Computed values

| compound | space group | case | functional | remark | result | lab value |
|---|---|---|---|---|---|---|
| Na2La2Ti3O10 | I4/mmm | - | r²SCAN | - | magnetic moment 0.00 μB/atom | - |
| K3CuO | Pm-3m | - | r2SCAN+rVV10 | - | volume 28.5 Å³/atom | - |
| Rh4Ir2AsP2 | I4mm | - | PBEsol | - | magnetic moment 0.00 μB/atom | - |
| cadmium tellurate | P21/c | (11-1) face | r2SCAN+rVV10 | - | surface energy 1.28 J/m2 | - |
| YNi2Cu3 | P6/mmm | - | r²SCAN | - | formation energy -0.24 eV/atom | - |
| Ca4OF6 | P42/nmc | - | r²SCAN | - | density 3.05 g/cm³; energy above competing phases 26 meV/atom; cohesive energy 5.53 eV/atom | - |
| YMgSi4N7 | P63 | - | PBEsol | - | density 3.70 g/cm³ | - |
| In2SiSe3 | P-1 | - | r2SCAN+rVV10 | - | formation energy -0.43 eV/atom | - |
| Sn displaced from its lattice site in SiC | - | - | VASP (LDA) | - | displacement threshold 37.5 eV; least electron energy that displaces 1020 keV; barrier against return 0.0261 eV; pair's relaxation volume 16.6 Å³ | - |
| AuIn2 (C1) structure at a richness in indium of 0.8 | - | - | PBE | - | spread of the work function 16 meV; mean surface stress 0.524 N/m | - |
| RbCu4S3 | P4/mmm | - | r²SCAN | - | density 5.04 g/cm³; energy above competing phases 10 meV/atom; cohesive energy 3.67 eV/atom; states at Fermi level 0.47 per eV per atom | density 4.975 g/cm³ (tetragonal, X-ray density) |
| CuGaO2, doped with 10^20.48 cm⁻³ Mg, grown at 800 °C with anion share 0.25 and copper share 0.5 | - | - | Our DFT code (r2SCAN) | - | log10 of the holes per cm³ 19.00; log10 of the compensating charge per cm³ 12.84 | - |
| Li2PdH6 | Fm-3m | - | r2SCAN+rVV10 | - | density 2.88 g/cm³; energy above competing phases 47 meV/atom; cohesive energy 2.65 eV/atom | - |
| chromium monoboride | Cmcm | (010) face | r²SCAN | - | work function 4.10 eV | CrB (Cmcm): work function 3 eV (thermionic emission) |
| cesium hexafluorozirconate | P-3m1 | - | r²SCAN | - | density 4.43 g/cm³; energy above competing phases -52 meV/atom; cohesive energy 5.06 eV/atom | - |
| PdAs2O6 | P-31m | - | HSE06 | - | calculated least direct gap 3.53 eV | - |
| Tl2Cu2SiS4 | Ccce | - | r2SCAN+rVV10 | - | density 6.16 g/cm³; energy above competing phases 9 meV/atom; cohesive energy 3.89 eV/atom | - |
| CsLaS2 | R-3m | - | r2SCAN+rVV10 | - | volume 32.3 Å³/atom | - |
| Na2TiTeO6 | R3 | - | r²SCAN | - | density 4.26 g/cm³; energy above competing phases -41 meV/atom; cohesive energy 4.74 eV/atom | - |
| lithium chlorosulfonate | C2/m | - | r2SCAN+rVV10 | - | formation energy -1.60 eV/atom | - |
| AlN with 9% GaN, doped with 10^16.6 cm⁻³ Mg, grown at 1125 °C with anion share 1 and 10^0 bar of hydrogen, annealed at 1125 °C | - | - | Our DFT code (r2SCAN) | hydrogen from H2 or its compound with the anion, whichever gives it the lower chemical potential | Fermi level at 300 K 0.258 eV; acceptor level 0.300 eV | - |
| ScPdSb | P4/nmm | - | r2SCAN+rVV10 | - | volume 20.0 Å³/atom | - |
| GaAcO3 | Pm-3m | - | r²SCAN | - | shear modulus 113 GPa; Young's modulus 283 GPa | - |
| H in Rh with 10 ppm Ir at 135 °C and +1 GPa | - | - | PBE | positive pressure is hydrostatic tension | migration barrier 0.472 eV; trap's binding energy -0.0124 eV | - |
| beryllium nitride | P63/mmc | (10-10) face | r2SCAN+rVV10 | - | surface energy 1.83 J/m2 | - |
| PdPtCu | P-3m1 | - | r²SCAN | - | shear modulus 72 GPa; Young's modulus 194 GPa | - |
| InP: the InP(110) surface with 2 O and 1 S added, structure 0086aa | - | - | Our DFT code (PBEsol) | - | energy from the start -3.78 eV | - |
| GaInAs2 at −2% strain | - | - | golden rule with model ε(q) on k·p from HSE with spin-orbit coupling, exact exchange interpolated by composition | - | log10 of the direct hole Auger coefficient Cp -27.69 cm⁶/s | - |
| half-Heusler ZrCoSb | F-43m | - | r²SCAN | - | density 8.09 g/cm³; energy above competing phases -222 meV/atom; cohesive energy 5.09 eV/atom | - |
| Ba3Lu2O5Se | P4/mmm | - | PBEsol | - | density 7.30 g/cm³ | - |
| Au3Ag/Au(111), 300 °C, 100 Pa | - | - | Our DFT code (PBE) | - | lowest exchange energy with the second layer -0.19 eV; barrier of O + H 0.77 eV; barrier of OH + H 0.39 eV | - |
| AcIr4B4 | P42/n | - | PBEsol | - | density 14.54 g/cm³; states at Fermi level 0.28 per eV per atom | - |